TaNb2MoC4 [Cm] was studied in PET-OMat-S (machine-learned potential), where its formation energy from the elements equals -0.40 eV atom⁻¹. As1 Cu2 La1 P1 [Cmcm] was studied in PBEsol, where its formation energy from the elements equals -0.74 eV atom⁻¹. Within r2SCAN, V1 W1 [R-3m] is found to have a formation energy from the elements of 0.32 eV atom⁻¹. Within PBEsol, Cu5 Hg1 Pt4 [P4/mmm] is found to have a formation energy from the elements of -0.07 eV atom⁻¹. Within LDA, Cu4 Ni1 Sn1 [C2] (remark: doubtful: it includes the strain energy of another functional's geometry) is found to have a formation energy from the elements of 0.00 eV atom⁻¹. Within r2SCAN+rVV10, Re1 Te4 W1 [Pmmn] is found to have a formation energy from the elements of 0.03 eV atom⁻¹. Mo1 P6 Ta1 W4 [P3m1] was studied in PET-MAD-S 1.6 (machine-learned potential), where its formation energy from the elements equals 0.09 eV atom⁻¹. Within PBEsol, Bi1 Cd1 K1 Na1 Sb1 Zn1 [P3m1] is found to have a formation energy from the elements of -0.25 eV atom⁻¹. Ag1 Ni1 Sn6 [P-3] was studied in PBEsol, where its formation energy from the elements equals -0.02 eV atom⁻¹. BaCaP [P4/nmm] was studied in PET-MAD-S 1.6 (machine-learned potential), where its formation energy from the elements equals -1.00 eV atom⁻¹. Cd1 I1 Sb1 [P21/m] was studied in r2SCAN+D3(BJ) (remark: doubtful), where its formation energy from the elements equals -0.48 eV atom⁻¹. Nb3 Se7 Te3 Ti2 [P3m1] was studied in HSE06 (remark: doubtful: it includes the strain energy of another functional's geometry), where its formation energy from the elements equals -0.94 eV atom⁻¹. Ge1 La1 Zn1 [P63/mmc] was studied in r2SCAN+SOC, where its formation energy from the elements equals -0.80 eV atom⁻¹. Mg1 Mn1 N1 Zn2 [P4/mmm] was studied in LDA (remark: not the ground state; doubtful: it includes the strain energy of another functional's geometry), where its formation energy from the elements equals 0.20 eV atom⁻¹. Within HSE06, Cd1 Hg2 Mg1 Te4 [P3m1] is found to have a formation energy from the elements of -0.54 eV atom⁻¹. Mo1 Se4 Zr1 [Cm] was studied in optB88-vdW (remark: doubtful: it includes the strain energy of another functional's geometry), where its formation energy from the elements equals -0.87 eV atom⁻¹. Within rev-vdW-DF2, hexagonal ZnIn2S4 [P-3m1] is found to have a formation energy from the elements of -0.67 eV atom⁻¹. Co3 Si5 Ta1 [Imm2] was studied in MACE-MPA-0 (machine-learned potential), where its formation energy from the elements equals -0.41 eV atom⁻¹. C16H4F6P2Se2 [P-1] was studied in rVV10, where its formation energy from the elements equals -0.31 eV atom⁻¹. Within MACE-MPA-0 (machine-learned potential), In3 Mn2 Pt1 [P4/mmm] is found to have a formation energy from the elements of 0.00 eV atom⁻¹. Hf1 Ni1 Si4 V2 [Pm] was studied in LAK (remark: doubtful: it includes the strain energy of another functional's geometry), where its formation energy from the elements equals -0.33 eV atom⁻¹. C4 Ta1 Ti1 V2 [P2/m] was studied in r2SCAN, where its formation energy from the elements equals -0.74 eV atom⁻¹. Within SCAN+rVV10, Au1 Sr4 Zn3 [Pmm2] (remark: doubtful: it includes the strain energy of another functional's geometry) is found to have a formation energy from the elements of -0.40 eV atom⁻¹. Within r2SCAN, TaCoSi [R-3m] is found to have a formation energy from the elements of -0.15 eV atom⁻¹. Within rMS-RPBEl, Mg2 O3 Zn1 [P-3m1] is found to have a formation energy from the elements of -2.10 eV atom⁻¹. Within PET-OMat-S (machine-learned potential), B2 Mn1 [R-3m] is found to have a formation energy from the elements of -0.34 eV atom⁻¹. Experimentally, B2 Mn1 (P6/mmm) has a formation enthalpy of -94.2 kJ/mol (298 K). Co3 La1 Pu4 [I4/mcm] was studied in PBEsol (remark: doubtful), where its formation energy from the elements equals -0.06 eV atom⁻¹. Within LDA, Co1 Sn5 U1 [P4/mmm] is found to have a formation energy from the elements of -0.06 eV atom⁻¹. Within PET-OMAD-S (machine-learned potential), Bi2 Hg1 Sn1 [I-42d] is found to have a formation energy from the elements of 0.14 eV atom⁻¹. Cs2CdSnTeSe3 [Cmm2] was studied in r2SCAN+D3(BJ)-ATM (remark: doubtful: it includes the strain energy of another functional's geometry), where its formation energy from the elements equals -0.96 eV atom⁻¹. Within PBEsol, HfTiFe3Sb2 [R3m] is found to have a formation energy from the elements of -0.46 eV atom⁻¹. Sn2GeS6 [P-3m1] was studied in vdW-DF3-opt1, where its formation energy from the elements equals -0.44 eV atom⁻¹.